Simulation summary

At the HSEsol level, V4WC4P (space group No. 166) shows a density of states within about 0.2 eV of the Fermi energy of 0.514 states/eV per atom. At the HSE12s level, Pd2CuSn (space group Fm-3m) shows a density of states within about 0.2 eV of the Fermi energy of 0.294 states/eV per atom and a mean Fermi speed of 11.93 10⁵ m/s. According to r2SCAN+D3(BJ), NbS2 (niobium sulfide) (space group No. 166) (+3% uniaxial strain along [1-100]) has a density of states within about 0.2 eV of the Fermi energy of 0.622 states/eV per atom, a mean Fermi speed of 4.375 10⁵ m/s, a ΔE vs. the undeformed cell of 7.625 meV per atom and a tension-positive uniaxial stress of 4.118 GPa. At the HLE17 level, FeIr3Ga2 (space group P4/mmm) shows a density of states within about 0.2 eV of the Fermi energy of 0.360 states/eV per atom, a spin polarisation near the Fermi level of -53.37 % and a maximum atom-resolved spin moment of 3.235 Bohr magnetons. According to DFT (PBEsol), Hf2FeMg (space group P4/mmm) has a density of states within about 0.2 eV of the Fermi energy of 1.092 states/eV per atom. According to TM, In2Sb2S3Te3 (space group No. 10) (+1.2% shear strain between [100] and [010]) has a density of states within about 0.2 eV of the Fermi energy of 0.222 states/eV per atom. According to mBEEF, Zr2MnZn intermetallic (space group No. 123) (at 2.5 GPa) has a density of states within about 0.2 eV of the Fermi energy of 0.714 states/eV per atom and a mean Fermi speed of 3.624 10⁵ m/s. At the HSE06 hybrid DFT level, Zr2MoSiC4 (space group No. 156) shows a density of states within about 0.2 eV of the Fermi energy of 0.254 states/eV per atom.